Calculated properties

## gas-phase silylation Cu(dmap)2 + SiHCl3 → Cu(SiCl3)(dmap) + Hdmap, Hdmap: 1-dimethylamino-2-propanol, dmap: 1-dimethylamino-2-propoxide
ωB97M-V//ωB97X-D3(BJ) results
remark: not checked against measurements
enthalpy of reaction at 298 K: 80.0 kJ mol⁻¹
reaction free energy ΔG at 100 °C and 1 bar: 65.1 kJ mol⁻¹
reaction free energy ΔG at 200 °C and 1 bar: 61.7 kJ mol⁻¹
reaction free energy ΔG at 300 °C and 1 bar: 58.6 kJ mol⁻¹
reaction free energy ΔG at 400 °C and 1 bar: 55.5 kJ mol⁻¹

## gas-phase protolysis Ru(Me-amd)2(CO)2 + HI → Ru(Me-amd)I(CO)2 + HMe-amd, HMe-amd: N,N'-dimethylacetamidine, Me-amd: N,N'-dimethylacetamidinate
ωB97M-V//ωB97X-D3(BJ) (ωB97X-V for some structures) results
remark: this method missed its lab check on transition metals' reaction enthalpies
enthalpy of reaction at 298 K: -6.5 kJ mol⁻¹
reaction free energy ΔG at 100 °C and 1 bar: -25.7 kJ mol⁻¹
reaction free energy ΔG at 200 °C and 1 bar: -32.2 kJ mol⁻¹
reaction free energy ΔG at 300 °C and 1 bar: -38.8 kJ mol⁻¹
reaction free energy ΔG at 400 °C and 1 bar: -45.6 kJ mol⁻¹

## protonolysis channel of the gas-phase Ga(CH3)3 + CH3CH(CH3)OH reaction leading to Ga(CH3CH(CH3)O)(CH3)2 + CH4
PW6B95-D3(BJ)//ωB97X-D3(BJ) results
enthalpy of reaction at 298 K: -92.7 kJ mol⁻¹

## the gas-phase oxygen transfer IrCl(CO)2 + N2O → IrOCl(CO)2 + N2
PBE0-D3(BJ)//ωB97X-D3(BJ) results
remark: the same calculation in ωB97M-V missed its lab check on transition metals' reaction enthalpies; a ground state's spin is unsure; strong spin-orbit coupling is left out
enthalpy of reaction at 298 K: -38.0 kJ mol⁻¹

## gas-phase ligand exchange between Ir(acac)(CO)2 and TiCl4 yielding IrCl(CO)2 and Ti(acac)Cl3, acac: acetylacetonate
ωB97M-V//ωB97X-D3(BJ) results
remark: not checked against measurements
enthalpy of reaction at 298 K: 58.2 kJ mol⁻¹
reaction free energy ΔG at 100 °C and 1 bar: 46.3 kJ mol⁻¹
reaction free energy ΔG at 200 °C and 1 bar: 43.5 kJ mol⁻¹
reaction free energy ΔG at 300 °C and 1 bar: 40.6 kJ mol⁻¹
reaction free energy ΔG at 400 °C and 1 bar: 37.8 kJ mol⁻¹

## the gas-phase abstraction SiH2I2 + CF3 → SiHI2 + CHF3
CCSD(T)//ωB97X-D3(BJ) results
enthalpy of reaction at 298 K: -81.0 kJ mol⁻¹

## the gas-phase protolysis ZrHF3 + H2 → ZrH2F2 + HF
PW6B95-D3(BJ)//ωB97X-D3(BJ) results
remark: the same calculation in ωB97M-V missed its lab check on transition metals' reaction enthalpies
enthalpy of reaction at 298 K: 222.3 kJ mol⁻¹

## formation of W(SiHBrCl)Br4 from WBr5 and SiHCl via gas-phase insertion
r2SCAN-D4//ωB97X-D3(BJ) results
remark: the same calculation in ωB97M-V missed its lab check on transition metals' reaction enthalpies; strong spin-orbit coupling is left out; the bond is only partly broken in the product
enthalpy of reaction at 298 K: -225.6 kJ mol⁻¹

## homogeneous gas-phase protolytic reaction between BBr2I and HI producing BBrI2 and HBr
r2SCAN-D4//ωB97X-D3(BJ) results
enthalpy of reaction at 298 K: 15.2 kJ mol⁻¹

## homogeneous gas-phase protolytic reaction between Ti(CH3O)I3 and CH3OH producing Ti(CH3O)2I2 and HI
ωB97M-V//ωB97X-D3(BJ) results
remark: this method missed its lab check on transition metals' reaction enthalpies
enthalpy of reaction at 298 K: -20.1 kJ mol⁻¹
reaction free energy ΔG at 100 °C and 1 bar: -19.2 kJ mol⁻¹
reaction free energy ΔG at 200 °C and 1 bar: -18.8 kJ mol⁻¹
reaction free energy ΔG at 300 °C and 1 bar: -18.4 kJ mol⁻¹
reaction free energy ΔG at 400 °C and 1 bar: -18.0 kJ mol⁻¹

## bimolecular gas-phase exchange NbI5 + TiCl4 → NbClI4 + TiCl3I
CCSD(T)//ωB97X-D3(BJ) results
remark: not checked against measurements
enthalpy of reaction at 298 K: 3.1 kJ mol⁻¹

## silyl-transfer reaction IrCl3 + SiH2Cl2 → Ir(SiHCl2)Cl2 + HCl in the gas phase
r2SCAN-D4//ωB97X-D3(BJ) results
remark: not checked against measurements; strong spin-orbit coupling is left out
enthalpy of reaction at 298 K: -87.9 kJ mol⁻¹

## bimolecular gas-phase exchange WOF4 + SiCl4 → WOClF3 + SiCl3F
r2SCAN-D4//ωB97X-D3(BJ) results
remark: not checked against measurements
enthalpy of reaction at 298 K: -27.2 kJ mol⁻¹

## homogeneous gas-phase protolytic reaction between TiCl4 and HBr producing TiBrCl3 and HCl
r2SCAN-D4//ωB97X-D3(BJ) results
remark: the same calculation in ωB97M-V missed its lab check on transition metals' reaction enthalpies
enthalpy of reaction at 298 K: 0.1 kJ mol⁻¹

## protonolysis channel of the gas-phase HfF4 + CH3CH(CH3)OH reaction leading to Hf(CH3CH(CH3)O)F3 + HF
PW6B95-D3(BJ)//ωB97X-D3(BJ) results
remark: the same calculation in ωB97M-V missed its lab check on transition metals' reaction enthalpies
enthalpy of reaction at 298 K: 24.1 kJ mol⁻¹

## the gas-phase ligand exchange Ru(C2H5)Cp(CO)2 + TiCl4 → RuCpCl(CO)2 + Ti(C2H5)Cl3
ωB97M-V//ωB97X-D3(BJ) results
remark: not checked against measurements
enthalpy of reaction at 298 K: 44.3 kJ mol⁻¹
reaction free energy ΔG at 100 °C and 1 bar: 33.2 kJ mol⁻¹
reaction free energy ΔG at 200 °C and 1 bar: 30.6 kJ mol⁻¹
reaction free energy ΔG at 300 °C and 1 bar: 27.9 kJ mol⁻¹
reaction free energy ΔG at 400 °C and 1 bar: 25.2 kJ mol⁻¹